gaseous CH3CH(CH3)NHCCH, 10 Pa in 100 Pa of N2 by unimolecular rate theory on CCSD(T)//PBE0-D3(BJ) (remark: the same calculation in ωB97M-V missed its lab check on main-group rates; faster routes may be missing) => upper-limit log10 k_tot (k_tot in s⁻¹), single-step unimolecular dissociation, all channels, 100 °C -20.6, upper-limit log10 k_tot (k_tot in s⁻¹), single-step unimolecular dissociation, all channels, 200 °C -12.0, upper-limit log10 k_tot (k_tot in s⁻¹), single-step unimolecular dissociation, all channels, 300 °C -6.5, upper-limit log10 k_tot (k_tot in s⁻¹), single-step unimolecular dissociation, all channels, 400 °C -2.6, temperature at which the upper bound on the total single-step unimolecular decomposition rate constant reaches 0.01 s⁻¹ 420 °C
diamond cubic Si [Fd-3m], Bi on Si's site by HSE (remark: a further charge may be stable; this method missed its lab check) => highest stable charge state 1 e, lowest stable charge state 0.00 e
a-SiO2 (4.1 Si-CH3/nm²), etch step (*O)2Si(CH3)2 + HCl(g) → (*O)SiCl(CH3)2 + *OH (HCl breaking the Si-O back bond), at the silicon atom that originally has 1.64 and 1.65 Å Si-O bonds and 1.84 and 1.85 Å Si-C bonds, losing the 1.65 Å bond, 1.45 nm² per cell by r2SCAN+rVV10 (remark: one patch of a glass that a learned potential made; one site of one small amorphous model) => E_HOMO (slab, before reaction, vs. vacuum) -7.25 eV, lowest unoccupied level of the slab relative to the vacuum level before reaction -1.11 eV, transition-state shift in the cell's outward dipole moment, referenced to the surface before the step -0.35 e Å
amorphous InGaZnO4 of low density (5.24 g/cm³), In atom (bonded to 5 O at 2.03 to 2.54 Å), defect-free, quenched sample 8 by HSE06 on r2SCAN geometries (remark: such values missed their lab check, which had only other elements; a learned potential made the glass) => ¹¹⁵In NQCC (C_Q) -279 MHz
gaseous WF6(PMe3), name: hexafluoro(trimethylphosphine)tungsten by binary-encounter-Bethe (BEB) theory on Hartree-Fock orbitals with an ωB97M-V threshold (remark: not checked against measurements; Hartree-Fock's electronic state may differ from DFT's) => ionization rate constant Kiz for Maxwellian electrons at Te = 2 eV 1.2e-16 m³/s, ionization rate constant Kiz for Maxwellian electrons at Te = 3 eV 1.3e-15 m³/s, ionization rate constant Kiz for Maxwellian electrons at Te = 5 eV 1.2e-14 m³/s, ionization rate constant Kiz for Maxwellian electrons at Te = 10 eV 8.8e-14 m³/s
Lu-doped polar orthorhombic ZrO2 (Pca2₁) with Lu on 6.25% of cation sites and charge-compensating vacancies on 1.56% of O sites, ε_biax = -2%, (001) film, one Zr30Lu2O63 SQS, monodomain, axes: 1 long, 3 along P (P = 0 in fluorite) by LDA (remark: not checked against measurements) => elastic modulus C44 81 GPa, elastic modulus C55 89 GPa, elastic modulus C66 130 GPa
free-standing (111) slab of polar orthorhombic (Pca21) ZrO2 with 5 cation layers, polar c axis, 1 O replaced with Cl (2 Cl per O) on each face of a 46 Å² surface cell by r2SCAN+rVV10 (remark: not checked against measurements; it may have no barrier to the lower form; only metastable) => cation sublattice layer spacing L1–L2 (L1 at the positive face of the polarization P) 2.996 angstrom, cation sublattice layer spacing L2–L3 (L1 at the positive face of the polarization P) 2.999 angstrom, cation sublattice layer spacing L3–L4 (L1 at the positive face of the polarization P) 3.002 angstrom, cation sublattice layer spacing L4–L5 (L1 at the positive face of the polarization P) 2.992 angstrom
osmium (Os) [P63/mmc], Co solute by optB86b-vdW on r2SCAN geometries (remark: the same calculation in r2SCAN missed its lab check on differences between solutes) => activation energy for vacancy-mediated diffusion at equilibrium, referenced to the most stable site 5.89 eV